First-principles data

Formula  Space group  System  Method  Result
V2Pt3S4Se6  P3m1  -  r2SCAN+D3(BJ)  density of states within about 0.4 eV of the Fermi energy 0.422 states/eV per atom; spin polarisation near the Fermi level 68.00 %; maximum atom-resolved spin moment 1.487 μB
SrMoO3  Imma  -0.8% biaxial strain in the (001) plane  r²SCAN  density of states within about 0.4 eV of the Fermi energy 0.377 states/eV per atom; E_strain 1.486 meV atom⁻¹; half-trace of the in-plane stress tensor (compression negative) -2.372 GPa
tetragonal Cu2O4Y  I41/a  -1.5% (001) biaxial strain  vdW-DF2  density of states within about 0.4 eV of the Fermi energy 0.377 states/eV per atom; spin polarisation near the Fermi level 28.87 %; maximum atom-resolved spin moment 0.247 μB
monoclinic Co2Fe5Ni5  C2/m  -  HSE06  density of states within about 0.4 eV of the Fermi energy 0.284 states/eV per atom; spin polarisation near the Fermi level -30.35 %; maximum atom-resolved spin moment 3.279 μB
orthorhombic Ag6HfMg3Ti2  Cmmm  -  SCAN  density of states within about 0.4 eV of the Fermi energy 0.563 states/eV per atom; spin polarisation near the Fermi level 18.52 %; maximum atom-resolved spin moment 1.002 μB
orthorhombic La2NiSb  Pnma  -1% [001] uniaxial strain  PBEsol  density of states within about 0.4 eV of the Fermi energy 0.823 states/eV per atom; E_strain 0.415 meV atom⁻¹; applied uniaxial stress (σ > 0 for tension) -0.487 GPa
trigonal Hf4NbS8Te2  P3m1  -  r2SCAN+rVV10  density of states within about 0.4 eV of the Fermi energy 0.283 states/eV per atom; G_Hill 25.34 GPa; Young's modulus (Voigt–Reuss–Hill average) 61.83 GPa; c11 133.8 GPa; c12 26.44 GPa; c13 8.81 GPa
AlBNAs  P3m1  -  r²SCAN  density of states within about 0.4 eV of the Fermi energy 0.126 states/eV per atom
trigonal C6CrNb2Ta3  P3m1  -4.5% [1-100] uniaxial strain  MS-PBEl  density of states within about 0.4 eV of the Fermi energy 0.320 states/eV per atom; spin polarisation near the Fermi level 4.72 %; maximum atom-resolved spin moment 2.169 μB
cubic AlPtSr  P213  using the SrPtGa cell parameters  r²SCAN  density of states within about 0.4 eV of the Fermi energy 0.479 states/eV per atom
trigonal C4Pb7Si  P3m1  -  MS-PBEl  density of states within about 0.4 eV of the Fermi energy 0.305 states/eV per atom
monoclinic Fe2Pd7Pt3  C2/m  applied [010]–[100] shear of +1.8%  PBEsol  density of states within about 0.4 eV of the Fermi energy 1.040 states/eV per atom; spin polarisation near the Fermi level -22.66 %; maximum atom-resolved spin moment 3.305 μB; E_strain 1.367 meV atom⁻¹; shear stress 1.696 GPa
monoclinic Bi2In6PSb3  Cm  -  SCAN  density of states within about 0.4 eV of the Fermi energy 0.090 states/eV per atom
trigonal Pt5S3Se6Te  P3m1  +0.75% (0001) biaxial strain  rev-vdW-DF2  density of states within about 0.4 eV of the Fermi energy 0.295 states/eV per atom; E_strain 1.249 meV atom⁻¹; half-trace of the in-plane stress tensor (compression negative) 1.292 GPa
orthorhombic Co6Ga6Mn  Immm  -  r²SCAN  density of states within about 0.4 eV of the Fermi energy 0.609 states/eV per atom; spin polarisation near the Fermi level -54.97 %; maximum atom-resolved spin moment 4.053 μB
rhombohedral Ba6N6ORe2  R-3  -0.8% (0001) biaxial strain  SOGGA  density of states within about 0.4 eV of the Fermi energy 0.552 states/eV per atom; maximum atom-resolved spin moment 0.000 μB